Simulation summary

When the reaction O-Ti(C5H5)(NMe2)2* + O3 → O-Ti(NMe2)2(C5H5O3)* (oxidant's insertion; following O-H* + TiCp(NMe2)3 → O-Ti(C5H5)(NMe2)2* + HNMe2; the grafted Ti is bonded to one O of the surface) on α-cristobalite SiO2(101) with 4.9 single silanols per nm² (1.63 nm² cell) is calculated with r2SCAN+rVV10, the length of the new C-O bond in the product (shorter of two) is 1.45 Å and the length of the new C-O bond in the product (longer of two) is 1.46 Å.